Relaxed structures from a DFT study of the aqueous cleavage of the Si-N bond of Si(NH2)2(OH)-NHSiH3 (a cluster model of silicon nitride) by water (helped by H2SO4); 3 further explicit waters, its parts already together

They can include metastable forms and fragments. Learned potentials proposed many of the starting structures.

An intermediate (19 H, 3 N, 9 O, 1 S and 2 Si atoms, singlet), relaxed in B3LYP-D4 in a continuum of water:
34
pbc="F F F"
N 1.188 2.492 1.534
Si -0.288 1.284 1.053
N 0.358 0.085 2.124
O 0.265 1.387 -0.508
N -1.778 0.095 0.553
Si -3.159 0.824 -0.367
O 1.055 -3.41 -0.122
O 0.915 -1.565 -2.856
S -0.523 -1.438 -2.616
O -1.338 -2.164 -3.575
O -0.955 -0.042 -2.454
O -0.8 -2.082 -1.191
O -1.445 2.38 1.536
O 2.478 -1.385 0.859
O 2.64 0.184 -1.432
H 1.158 3.362 0.992
H 2.1 2.067 1.334
H 1.752 -0.878 1.301
H 0.929 0.388 2.912
H -0.201 0.906 -1.232
H -1.412 -0.729 0.044
H -4.123 1.299 0.645
H -3.765 -0.247 -1.183
H -2.668 1.93 -1.205
H -0.012 -2.655 -0.814
H 1.599 -3.913 -0.749
H -2.165 -0.291 1.424
H -0.224 -0.696 2.42
H -1.182 3.265 1.826
H 2.135 -0.43 -2.006
H 2.667 -0.852 0.05
H 1.656 -2.7 0.254
H 1.939 0.769 -1.074
H 1.204 2.763 2.523

An intermediate (19 H, 3 N, 9 O, 1 S and 2 Si atoms, singlet), relaxed in B3LYP-D4 in a continuum of water:
34
pbc="F F F"
N 0.313 1.515 -0.136
Si 0.792 -0.21 -0.895
N 1.124 -2.018 -1.567
O 1.156 0.455 -2.43
N -1.072 -0.358 -1.524
Si -1.533 0.462 -3.068
O 2.391 -0.101 -0.311
O -0.404 -1.919 2.745
S 0.676 -1.802 1.765
O 1.835 -1.06 2.304
O 1.077 -3.089 1.194
O 0.089 -0.941 0.619
O -1.529 0.673 3.109
O 1.115 1.583 2.763
O -2.513 1.029 0.588
H 0.625 2.277 -0.742
H 0.763 1.655 0.78
H 2.068 -2.045 -1.961
H 0.498 -2.347 -2.308
H 2.052 0.81 -2.509
H -1.688 0.007 -0.772
H -3.003 0.293 -3.171
H -0.886 -0.212 -4.206
H -1.218 1.897 -2.956
H -1.338 -1.349 -1.576
H 1.501 0.679 2.729
H 1.1 -2.716 -0.81
H -0.67 1.149 3.079
H -2.235 0.926 1.536
H -1.258 -0.269 3.07
H 1.655 2.078 3.397
H 2.504 -0.307 0.633
H -3.29 1.606 0.592
H -0.694 1.649 0.037

An intermediate (19 H, 3 N, 9 O, 1 S and 2 Si atoms, singlet), relaxed in B3LYP-D4 in a continuum of water:
34
pbc="F F F"
N -1.163 1.416 -1.994
Si -1.151 0.668 -0.181
N -0.923 -0.997 -0.968
O 0.27 1.493 0.036
N -2.745 1.202 0.108
Si -3.693 0.977 1.552
O 1.49 -1.234 -2.354
O 0.219 -2.072 1.554
S -0.033 -0.813 2.267
O -1.14 -0.071 1.452
O -0.578 -1.001 3.597
O 1.144 0.078 2.245
O 3.522 -0.202 0.814
O 2.618 1.168 -1.474
O 2.428 -2.606 -0.124
H -1.243 2.439 -1.962
H -1.932 1.083 -2.586
H -0.812 -1.738 -0.261
H -0.058 -1.054 -1.573
H 0.732 1.279 0.873
H 3.095 0.751 -0.723
H -3.963 -0.448 1.855
H -3.092 1.612 2.75
H -4.993 1.645 1.28
H 1.863 -1.817 -1.65
H 3.008 -1.874 0.177
H 4.297 -0.038 1.372
H -1.719 -1.262 -1.561
H -3.222 1.722 -0.627
H 2.74 -0.093 1.4
H 1.92 -0.365 -2.176
H 1.769 1.434 -1.064
H 1.64 -2.502 0.451
H -0.294 1.219 -2.503
